Q: What does r²SCAN give for PrMn2Ge2 (praseodymium manganese germanide) (space group I4/mmm, No. 139)?
A: The states at the Fermi level per eV per atom of its element (Pr 5d) is 0.68, the states at the Fermi level per eV per atom of its element (Mn 3d) is 0.47, the states at the Fermi level per eV per atom of its element (Ge 4s) is 0.029 and the states at the Fermi level per eV per atom of its element (Ge 4p) is 0.18.

Q: What does r²SCAN give for intermetallic MgNiPdZn (space group I-4m2, No. 119)?
A: The states at the Fermi level per eV per atom of its element (Ni 3d) is 0.28, the states at the Fermi level per eV per atom of its element (Pd 4d) is 0.087 and the states at the Fermi level per eV per atom of its element (Zn 3d) is 0.007.

Task: estimate the r²SCAN+rVV10 result for La4PSb2Se (space group P2/m, No. 10).
Answer: states at the Fermi level per eV per atom of its element (La 5d) 0.42, states at the Fermi level per eV per atom of its element (La 4f) 0.064, states at the Fermi level per eV per atom of its element (Sb 5s) 0.001, states at the Fermi level per eV per atom of its element (Sb 5p) 0.085, states at the Fermi level per eV per atom of its element (P 3p) 0.062 and states at the Fermi level per eV per atom of its element (Se 4p) 0.040

Q: What does r²SCAN give for intermetallic CaLa5Ga3 (space group P6_3/mcm, No. 193)?
A: The states at the Fermi level per eV per atom of its element (Ca 3d) is 0.16, the states at the Fermi level per eV per atom of its element (La 5d) is 1.09, the states at the Fermi level per eV per atom of its element (La 4f) is 0.12, the states at the Fermi level per eV per atom of its element (Ga 4s) is 0.028 and the states at the Fermi level per eV per atom of its element (Ga 4p) is 0.29.

Task: estimate the r²SCAN result for BiGaTi2S6 (space group P21/m).
Answer: states at the Fermi level per eV per atom of its element (Bi 6s) 0.005, states at the Fermi level per eV per atom of its element (Bi 6p) 0.041, states at the Fermi level per eV per atom of its element (Ga 4s) 0.006, states at the Fermi level per eV per atom of its element (Ga 4p) 0.008, states at the Fermi level per eV per atom of its element (Ti 3d) 0.57 and states at the Fermi level per eV per atom of its element (S 3p) 0.030

Q: What does r²SCAN+rVV10 give for La3PtSe2 (lanthanum platinum selenide) (space group Immm, No. 71)?
A: The states at the Fermi level per eV per atom of its element (La 5d) is 1.18, the states at the Fermi level per eV per atom of its element (La 4f) is 0.11, the states at the Fermi level per eV per atom of its element (Pt 5d) is 0.16 and the states at the Fermi level per eV per atom of its element (Se 4p) is 0.077.

Task: estimate the r²SCAN result for BaPtP (barium platinum phosphide) (space group P2_13, No. 198).
Answer: states at the Fermi level per eV per atom of its element (Ba 5d) 0.27, states at the Fermi level per eV per atom of its element (Pt 5d) 0.26 and states at the Fermi level per eV per atom of its element (P 3p) 0.31

Q: What does r²SCAN+rVV10 give for La6In2NF (space group Fm-3m)?
A: The states at the Fermi level per eV per atom of its element (La 5d) is 0.74, the states at the Fermi level per eV per atom of its element (La 4f) is 0.12, the states at the Fermi level per eV per atom of its element (In 5s) is 0.009, the states at the Fermi level per eV per atom of its element (In 5p) is 0.13, the states at the Fermi level per eV per atom of its element (N 2p) is 0.050 and the states at the Fermi level per eV per atom of its element (F 2p) is 0.020.

Task: estimate the r²SCAN result for Pb2MnSbO8 (space group C2/m).
Answer: states at the Fermi level per eV per atom of its element (Pb 6s) 0.020, states at the Fermi level per eV per atom of its element (Pb 6p) 0.003, states at the Fermi level per eV per atom of its element (Mn 3d) 0.35, states at the Fermi level per eV per atom of its element (Sb 5s) 0.009, states at the Fermi level per eV per atom of its element (Sb 5p) 0.003 and states at the Fermi level per eV per atom of its element (O 2p) 0.049

Q: What does r²SCAN give for Mg3In12Sn (space group P4/mmm)?
A: The states at the Fermi level per eV per atom of its element (In 5s) is 0.13, the states at the Fermi level per eV per atom of its element (In 5p) is 0.30, the states at the Fermi level per eV per atom of its element (Sn 5s) is 0.094 and the states at the Fermi level per eV per atom of its element (Sn 5p) is 0.40.

Task: estimate the r²SCAN result for intermetallic CaIn6Sn5 (space group Immm, No. 71).
Answer: states at the Fermi level per eV per atom of its element (Ca 3d) 0.35, states at the Fermi level per eV per atom of its element (In 5s) 0.12, states at the Fermi level per eV per atom of its element (In 5p) 0.31, states at the Fermi level per eV per atom of its element (Sn 5s) 0.094 and states at the Fermi level per eV per atom of its element (Sn 5p) 0.39

Q: What does r²SCAN give for intermetallic La2Ir3Al9 (space group C2/c, No. 15)?
A: The states at the Fermi level per eV per atom of its element (La 5d) is 0.64, the states at the Fermi level per eV per atom of its element (La 4f) is 0.070, the states at the Fermi level per eV per atom of its element (Ir 5d) is 0.30 and the states at the Fermi level per eV per atom of its element (Al 3p) is 0.24.

Task: estimate the r²SCAN result for Zr4IrPd3 (space group Pm).
Answer: states at the Fermi level per eV per atom of its element (Zr 4d) 0.98, states at the Fermi level per eV per atom of its element (Ir 5d) 0.17 and states at the Fermi level per eV per atom of its element (Pd 4d) 0.14

Q: What does r²SCAN+rVV10 give for intermetallic Nd2Bi (space group I4/mmm, No. 139)?
A: The states at the Fermi level per eV per atom of its element (Nd 5d) is 1.09, the states at the Fermi level per eV per atom of its element (Bi 6s) is 0.007 and the states at the Fermi level per eV per atom of its element (Bi 6p) is 0.079.

Task: estimate the r²SCAN result for La2Sc3Pt4 (space group P21/c).
Answer: states at the Fermi level per eV per atom of its element (La 5d) 0.97, states at the Fermi level per eV per atom of its element (La 4f) 0.13, states at the Fermi level per eV per atom of its element (Sc 3d) 0.91 and states at the Fermi level per eV per atom of its element (Pt 5d) 0.12

Task: estimate the r²SCAN+rVV10 result for Cs3Np3SnS8 (cesium neptunium tin sulfide) (space group R-3m, No. 166).
Answer: states at the Fermi level per eV per atom of its element (Np 6d) 0.15, states at the Fermi level per eV per atom of its element (Np 5f) 0.72, states at the Fermi level per eV per atom of its element (Sn 5s) 0.55, states at the Fermi level per eV per atom of its element (Sn 5p) 0.018 and states at the Fermi level per eV per atom of its element (S 3p) 0.18